NbIrCuGa (F-43m); HSE06; calculated E<sub>g</sub> 0.78 eV
CaSc<sub>3</sub>Al<sub>8</sub> (P3m1); r²SCAN; plasma frequency ω<sub>p</sub> 3.90 eV; Fermi velocity v<sub>F</sub> (rms) 4.11 ×10⁵ m/s; bulk resistivity × electron mean free path 14.4 ×10⁻¹⁶ Ω m²; minimum plasma energy ħω_p 3.73 eV; plasma frequency along the direction where it is highest 4.22 eV; ρλ product along the best axis 12.8 ×10⁻¹⁶ Ω m²
BaPd<sub>6</sub>Si<sub>4</sub> (P-6m2); r²SCAN; optical reflectivity R at 450 nm 43 %; optical reflectivity R at 550 nm 43 %; optical reflectivity R at 633 nm 48 %; optical reflectivity R at 650 nm 51 %
inverse spinel cobalt gallate (Imma); r²SCAN+U; maximum spin moment within an atomic sphere 2.59 μB; altermagnetic stabilisation energy, min E<sub>other</sub> − min E<sub>AM</sub> -5.4 meV per magnetic atom